r2SCAN+rVV10 run on α-cristobalite SiO2(101) slab bearing 4.9 single silanols (≡Si-OH) per square nanometer of surface, band of the O-H stretch of hydrogen-bonded OH bonded to Si (2 modes per cell) at the reacting site before the step Hf-O-H* + GaMe3 → Hf-O-GaMe2* + CH4 (earlier: HfCl4 binds at O-H and loses Cl as HCl, then H2O replaces the grafted group's Cl with OH, releasing HCl (three times)), 1.6 nm² surface cell (remark: such values missed their lab check in r2SCAN+rVV10; rough for a hydrogen-bonded group) finished: ν_anh (Morse estimate) = 3072 cm⁻¹